DFT results

Calculations on an O atom (bonded to 3 Ga; 2.58 Å from the defect) at interstitial H (charge -1; as H on metal; nearest metals Ga at 1.5 Å, Ga at 2.2 Å, Ga at 2.6 Å, Ga at 3.2 Å and Ga at 3.3 Å) in amorphous In-Ga oxide (In:Ga = 1:5) with LAK on r²SCAN geometries (remark: such values missed their lab check; a learned potential made the glass; usually not the lowest form at this charge) yield a quadrupole coupling C_Q of ¹⁷O of -4.27 MHz.

Calculations on an O atom (bonded to 1 In, 2 Ga and 1 Zn; 2.99 Å from the defect) at an O vacancy holding one H (charge -1; as H on metal; the missing O was bonded to 1 In, 1 Ga and 1 Zn; nearest metals Ga at 1.7 Å, Zn at 1.7 Å, In at 2.4 Å, Ga at 2.6 Å and In at 2.9 Å) in glassy InGaZnO4 with HSE06 on r²SCAN geometries (remark: such values missed their lab check; a learned potential made the glass; it may ionize in a larger cell; metals trap two of the electrons, and in HSE06 such forms are almost never as stable as charge +1) yield a quadrupole coupling C_Q of ¹⁷O of 2.60 MHz.

With HSE06 on r²SCAN geometries, we obtain for an O atom (bonded to 2 Ga and 1 Zn; 3.33 Å from the defect) at an O vacancy (charge +2; the missing O was bonded to 1 In, 1 Ga and 1 Zn; nearest metals Ga at 2.2 Å, In at 2.5 Å, Zn at 2.6 Å, In at 3.1 Å and Ga at 3.5 Å) in amorphous InGaZnO_x (In/Ga/Zn molar ratio 3/2/1) (remark: such values missed their lab check; a learned potential made the glass) a quadrupole coupling C_Q of ¹⁷O of 6.39 MHz.

With LAK on r²SCAN geometries, we obtain for an O atom (bonded to 2 Ga and 1 Zn; 2.66 Å from the defect) at an O vacancy holding one H (charge -1; as H on metal; the missing O was bonded to 3 In and 1 Ga; nearest metals Ga at 1.8 Å, In at 2.2 Å, In at 2.4 Å, In at 2.5 Å and Ga at 3.4 Å) in amorphous InGaZnO_x (In/Ga/Zn molar ratio 2/1/2) (remark: such values missed their lab check; a learned potential made the glass; it may ionize in a larger cell; metals trap two of the electrons, and in HSE06 such forms are almost never as stable as charge +1) a quadrupole coupling C_Q of ¹⁷O of 4.30 MHz.

With LAK on r²SCAN geometries, we obtain for an O atom (bonded to 2 In and 1 Ga; 2.48 Å from the defect) at interstitial H (charge -1; as a hydroxyl; nearest metals In at 2.4 Å, In at 2.5 Å, In at 2.5 Å, In at 2.9 Å and Ga at 3.2 Å) in a-In-Ga-O (cation ratio In:Ga = 2:1) (remark: such values missed their lab check; a learned potential made the glass; it may ionize in a larger cell; metals trap two of the electrons, and in HSE06 such forms are almost never as stable as charge +1; includes a lasting rearrangement of the glass) a quadrupole coupling C_Q of ¹⁷O of 5.37 MHz.

Calculations on an O atom (bonded to 2 Ga and 2 Zn; to 2 Ga and 1 Zn without the defect; 2.37 Å from the defect) at interstitial H (charge -1; as a hydroxyl; nearest metals In at 2.3 Å, Ga at 2.5 Å, Ga at 2.6 Å, Ga at 2.7 Å and Zn at 3.0 Å) in amorphous InGaZnO_x (In/Ga/Zn molar ratio 2/3/1) with HSE06 on r²SCAN geometries (remark: such values missed their lab check; a learned potential made the glass; metals trap two of the electrons, and in HSE06 such forms are almost never as stable as charge +1; includes a lasting rearrangement of the glass; the sign means little, as η is near 1) yield a quadrupole coupling C_Q of ¹⁷O of 3.46 MHz.

With r2SCAN, we obtain for an O atom (bonded to 3 Ga; 3.08 Å from the defect) at an O vacancy (charge 0; the missing O was bonded to 3 Ga; nearest metals Ga at 1.5 Å, Ga at 1.5 Å, Ga at 2.4 Å, Ga at 2.9 Å and Ga at 3.3 Å) in a-Ga-Zn-O (cation ratio Ga:Zn = 5:1) (remark: such values missed their lab check; a learned potential made the glass) a quadrupole coupling C_Q of ¹⁷O of 4.96 MHz and a field-gradient asymmetry η of 0.29.

Calculations on an O atom (bonded to 1 In and 2 Ga; 1.95 Å from the defect) at interstitial H (charge -1; as a hydroxyl; nearest metals Ga at 2.5 Å, In at 2.7 Å, Ga at 2.8 Å, Ga at 3.0 Å and In at 3.1 Å) in a-In-Ga-O (cation ratio In:Ga = 1:2) with HSE06 on r²SCAN geometries (remark: such values missed their lab check; a learned potential made the glass; metals trap two of the electrons, and in HSE06 such forms are almost never as stable as charge +1) yield a quadrupole coupling C_Q of ¹⁷O of 5.02 MHz.